First-principles data

Task: estimate the r2SCAN with spin–orbit coupling result for free carriers (electrons) in Cs$_2$Hg$_3$S$_4$ (Ibam, orthorhombic).
Answer: Seebeck coefficient at 900 K (doping 1e+18 per cm³) -498 μV/K, Seebeck coefficient at 900 K (doping 1e+19 per cm³) -303 μV/K and Seebeck coefficient at 900 K (doping 1e+20 per cm³) -130 μV/K

Task: estimate the r2SCAN with spin–orbit coupling result for holes in BaSn$_2$ (P$\bar{3}$m1, trigonal) (remark: The undoped crystal's own electrons and holes change the coefficient by 10 μV/K or more up to 10¹⁹ per cm³ at 300 K, up to 10²⁰ at 600 K and up to 10²⁰ at 900 K, and the second set's often at heavier doping and lower temperature too. Those values, of which some even have their sign reversed, hang on the overlap, and on giving electrons and holes the same relaxation time. r2SCAN can close a real gap. HSE06 gives these bands no gap).
Answer: Seebeck coefficient at 900 K (doping 1e+18 per cm³) -10 μV/K, Seebeck coefficient at 900 K (doping 1e+19 per cm³) -2 μV/K, Seebeck coefficient at 900 K (doping 1e+20 per cm³) 53 μV/K and Seebeck coefficient at 900 K (doping 1e+21 per cm³) 53 μV/K